Calculations on the interface between a-Mg2Y2O5 and 4H-SiC with DFT-r2SCAN (remark: a learned potential made the glass) yield a ρ (insulator) of 4.18 g/cm^3 and an ε_inf (insulator) of 3.44. Calculations on the interface between a-Mg0.7Al0.3O1.15 and GaN with DFT-r2SCAN (remark: a learned potential made the glass) yield a ρ (insulator) of 2.89 g/cm^3 and an ε_inf (insulator) of 2.76. Calculations on the interface between a-Al0.7Nb0.3O1.8 and GaN with DFT-r2SCAN (remark: a learned potential made the glass) yield a ρ (insulator) of 3.35 g/cm^3 and an ε_inf (insulator) of 3.15. Calculations on the interface between a-Y0.6Al0.4O1.5 and 4H-SiC with DFT-r2SCAN (remark: a learned potential made the glass) yield a ρ (insulator) of 4.29 g/cm^3 and an ε_inf (insulator) of 3.35. With DFT-r2SCAN, we obtain for the interface between a-Ta2Ti2O9 and GaN (remark: a learned potential made the glass) a ρ (insulator) of 5.25 g/cm^3 and an ε_inf (insulator) of 4.21. Calculations on amorphous Ga0.6Zr0.4O1.24N0.31 on 4H-SiC with DFT-r2SCAN (remark: a learned potential made the glass) yield a ρ (insulator) of 5.10 g/cm^3 and an ε_inf (insulator) of 4.27. Calculations on amorphous Si0.8Sc0.2O1.38N0.35 on 4H-SiC with DFT-r2SCAN (remark: a learned potential made the glass) yield a ρ (insulator) of 2.54 g/cm^3 and an ε_inf (insulator) of 2.70. With DFT-r2SCAN, we obtain for the interface between a-Al0.7La0.3O0.91N0.39 and GaN (remark: a learned potential made the glass) a ρ (insulator) of 4.21 g/cm^3 and an ε_inf (insulator) of 3.75. Calculations on the interface between a-SiO0.8N0.8 and 4H-SiC with DFT-r2SCAN (remark: a learned potential made the glass) yield a ρ (insulator) of 2.49 g/cm^3 and an ε_inf (insulator) of 2.88. Calculations on the interface between a-Ti0.9Y0.1O1.95 and 4H-SiC with DFT-r2SCAN (remark: a learned potential made the glass) yield a ρ (insulator) of 3.67 g/cm^3 and an ε_inf (insulator) of 4.75. Calculations on amorphous AlYO3 on GaN with DFT-r2SCAN (remark: a learned potential made the glass) yield a ρ (insulator) of 4.06 g/cm^3 and an ε_inf (insulator) of 3.22. Calculations on amorphous Y0.8Al0.2O0.91N0.39 on 4H-SiC with DFT-r2SCAN (remark: a learned potential made the glass) yield a ρ (insulator) of 4.68 g/cm^3 and an ε_inf (insulator) of 4.37. Calculations on the interface between a-La0.8Al0.2O1.5 and 4H-SiC with DFT-r2SCAN (remark: a learned potential made the glass) yield a ρ (insulator) of 5.61 g/cm^3 and an ε_inf (insulator) of 3.91. Calculations on amorphous Al1O1.09N0.27 on 4H-SiC with DFT-r2SCAN (remark: a learned potential made the glass) yield a ρ (insulator) of 2.88 g/cm^3 and an ε_inf (insulator) of 2.95. Calculations on the interface between a-Ta0.6Ge0.4O1.67N0.42 and 4H-SiC with DFT-r2SCAN (remark: a learned potential made the glass) yield a ρ (insulator) of 5.99 g/cm^3 and an ε_inf (insulator) of 3.93. With DFT-r2SCAN, we obtain for amorphous Si0.9Ge0.1O2 on GaN (remark: a learned potential made the glass) a ρ (insulator) of 2.43 g/cm^3 and an ε_inf (insulator) of 2.20.